Calculated properties

According to r2SCAN, SiC (#216) (under a constant hydrostatic pressure of 4 GPa, in tension along [100], other stresses relaxed, stress and strain counted from the hydrostatic state) has a strain enthalpy at 15% tensile strain of 266.2 meV per atom, a strain enthalpy at 17.5% tensile strain of 361.7 meV per atom, a strain enthalpy at 20% tensile strain of 470.3 meV per atom, a strain enthalpy at 22.5% tensile strain of 591.1 meV per atom, a strain enthalpy at 25% tensile strain of 722.9 meV per atom and a strain enthalpy at 27.5% tensile strain of 864.5 meV per atom. According to r2SCAN, Al3Sc (#221) (L12 structure, under a constant hydrostatic pressure of 4 GPa, in tension along [100], other stresses relaxed, stress and strain counted from the hydrostatic state) (remark: past the first instability in r2SCAN) has a strain enthalpy at 30% tensile strain of 487.6 meV per atom, a strain enthalpy at 32.5% tensile strain of 542.3 meV per atom and a strain enthalpy at 35% tensile strain of 596.1 meV per atom. At the r2SCAN level, ZrN (#225) (under a constant hydrostatic pressure of 4 GPa, in tension along [111], other stresses relaxed, stress and strain counted from the hydrostatic state) shows a strain enthalpy at 1% tensile strain of 1.2 meV per atom, a strain enthalpy at 2.5% tensile strain of 7.7 meV per atom, a strain enthalpy at 5% tensile strain of 30.4 meV per atom, a strain enthalpy at 7.5% tensile strain of 67.8 meV per atom, a strain enthalpy at 10% tensile strain of 119.6 meV per atom and a strain enthalpy at 12.5% tensile strain of 185.1 meV per atom.